{"compound": "V8Ru", "space_group": "No. 139", "method": "PBEsol", "density of states within about 0.2 eV of the Fermi energy [states/eV per atom]": 1.221}
{"compound": "Ag2GeS3", "space_group": "Cc", "system": "(010) surface, 6.0 Å film", "method": "PBEsol", "surface energy per unit area [J/m2]": 0.38}
{"compound": "Tl2SeSO4F2", "space_group": "No. 6", "method": "r2SCAN", "remark": "doubtful", "directionally averaged hole effective mass (harmonic mean) [m_0]": 2.237}
{"compound": "SnSi3CGe3", "space_group": "Pm", "method": "PBEsol", "density of states within about 0.4 eV of the Fermi energy [states/eV per atom]": 0.090}
{"compound": "ordered Cd0.8Zn0.2Te", "space_group": "No. 8", "system": "(0 1 0) facet, 6.8 Å thick", "method": "rev-vdW-DF2", "CBM depth below vacuum [eV]": 3.84}
{"compound": "MgZn2-type YbOs2", "system": "point defect Sr_Yb, sublattice concentration 1/12", "method": "PET-OMat-S (machine-learned potential)", "substitutional energy [eV]": 2.41}
{"compound": "TiP2O6F2", "space_group": "No. 164", "method": "rVV10", "formation energy from the elements [eV per atom]": -2.65}
{"compound": "KIrS2", "space_group": "No. 164", "system": "(11-20) facet, 7.3 Å thick", "method": "MS-PBEl", "VBM depth below vacuum [eV]": 3.33}
{"compound": "spinel Mg2SiO4", "method": "RS-DDH", "calculated largest gap near EF [eV]": 8.639, "calculated energy of the lowest unoccupied state relative to the highest occupied state [eV]": 8.639, "experiment": "Mg2SiO4 (forsterite, olivine, Pnma): band gap = 8.8 eV (approximate)"}
{"compound": "HgZn4Se3STe", "space_group": "No. 6", "method": "PBEsol", "average volume per atom [Å3/atom]": 23.9}
{"compound": "Ga3AlPAs3", "space_group": "No. 156", "system": "(11-20) facet, 7.9 Å thick", "method": "HISS+SOC", "calculated smallest direct gap [eV]": 2.607}
{"compound": "Rb2BaSn2Se4", "space_group": "No. 12", "system": "point defect Sb_Se (6-fold site), sublattice concentration 1/12", "method": "PET-MAD-S 1.6 (machine-learned potential)", "substitutional energy [eV]": 1.80}
{"compound": "WNi3Zn2", "space_group": "No. 123", "system": "(1 0 1) facet, 10.3 Å thick", "method": "r2SCAN", "surface energy per unit area [J/m2]": 2.41}
{"compound": "YInSe3", "space_group": "No. 156", "system": "ultrathin sheet, 1-layer", "method": "r2SCAN+D3(BJ)", "remark": "doubtful", "VBM depth below vacuum [eV]": 7.09}
{"compound": "Sr2Bi2O2Te3", "space_group": "No. 12", "system": "point defect He_i⁰, supercell size: 27 atoms, reference: pure elements", "method": "r2SCAN+D3(BJ)", "energy of formation [eV]": 0.72}
{"compound": "Sn3Ge3Se2Te4", "space_group": "No. 1", "system": "point defect Ga_Ge (site 3 of 3), sublattice concentration 1/6", "method": "HSE06", "remark": "doubtful: it includes the strain energy of another functional's geometry", "substitutional energy [eV]": -0.22}
{"compound": "Ru2NiCu", "space_group": "No. 10", "system": "point defect Ni_Cu⁰, 32-atom host supercell", "method": "r2SCAN", "density of states within about 0.4 eV of the Fermi energy [states/eV per atom]": 1.218}
{"compound": "Hf4ZnGa", "space_group": "No. 124", "system": "(1 0 1) facet, 8.1 Å thick", "method": "rev-vdW-DF2", "density of states within about 0.2 eV of the Fermi energy [states/eV per atom]": 1.110}
{"compound": "Ta4NbCN4", "space_group": "No. 156", "system": "point defect Mo_Nb, sublattice concentration 1/4", "method": "PBEsol", "density of states within about 0.4 eV of the Fermi energy [states/eV per atom]": 0.284}
{"compound": "LaScC", "space_group": "No. 59", "system": "(0 1 0) facet, 18.3 Å thick", "method": "PET-OMat-S (machine-learned potential)", "surface energy per unit area [J/m2]": 0.58}
{"compound": "BiAlO3", "system": "(100) slab, film thickness ~8 Å, plane indexed on the ordered lattice", "method": "HSE06", "calculated Eg [eV]": 3.53}
{"compound": "LaPo", "space_group": "No. 225", "method": "LDA+SOC", "density of states within about 0.4 eV of the Fermi energy [states/eV per atom]": 0.821}
{"compound": "Hf7Nb12Mo2W7C21", "space_group": "No. 1", "system": "middle dopant–dopant configuration", "method": "HSE06", "remark": "doubtful: it includes the strain energy of another functional's geometry", "pair binding energy (negative = bound) [eV]": 1.020}
{"compound": "Zr2Sn2S3Se5", "space_group": "P3m1", "system": "neutral Sn-on-S antisite (site 3 of 3), 36-atom cell, from the pure elements", "method": "LDA", "remark": "doubtful: it includes the strain energy of another functional's geometry", "energy of formation [eV]": 3.73}
{"compound": "Mg5MnS6", "space_group": "No. 12", "system": "point defect Fe_Mn, sublattice concentration 1/4", "method": "PBEsol+DMFT", "maximum long-time d-shell magnetic moment in the paramagnetic phase [Bohr magnetons]": 4.792, "maximum instantaneous local moment of a d shell [Bohr magnetons]": 4.813}
{"compound": "TiTaCo2", "space_group": "No. 123", "system": "(1 1 0) facet, 8.0 Å thick", "method": "HSEsol", "density of states within about 0.2 eV of the Fermi energy [states/eV per atom]": 0.492}
{"compound": "ReSeTe", "system": "sheet", "method": "SCAN+rVV10", "VBM depth below vacuum [eV]": 5.05}
{"compound": "InGaSeTe", "space_group": "No. 186", "method": "HSE06+D3", "calculated Eg [eV]": 1.33}
{"compound": "CaCu9Cd2", "space_group": "No. 127", "system": "(1 0 0) facet, 4.1 Å thick", "method": "PBEsol", "E_vac − EF [eV]": 4.46}
{"compound": "Rb2TcBr2I4", "space_group": "No. 12", "system": "(0 0 1) facet, 12.6 Å thick", "method": "r2SCAN+D3(BJ)", "E_vac − EF [eV]": 5.33}
{"compound": "Nb3VCu8", "space_group": "No. 12", "method": "PBEsol", "remark": "doubtful: it relaxed to a cell whose proportions differ from the given one's by over 8%", "formation energy from the elements [eV per atom]": 0.11}
{"compound": "Ga5AlN2As4", "space_group": "No. 8", "system": "point defect C_N (site 1 of 2), sublattice concentration 1/6", "method": "LDA", "remark": "doubtful: it includes the strain energy of another functional's geometry", "substitutional energy [eV]": 2.37}